Calculated properties

Compound  Case  Functional  Remark  Bond length Si-O [Å]  Bond length Si-O (to the surface) [Å]  Height above the adsorbate-free surface's top heavy atom [Å]
α-cristobalite SiO₂(101) surface with 4.9 single silanol groups per nm²  Si atom (in C2H6O2Si; bonded to 2 O, and to O of the surface) of the adsorbed product of the step O-Si(nPr)(OMe)2* + H → O-Si(OMe)2* + C3H8 (earlier: Si(nPr)(OMe)3 binds at O-H and loses OMe as MeOH), coverage 0.61 per nm²  r²SCAN+rVV10  the product may have lower forms  1.64  1.62  1.2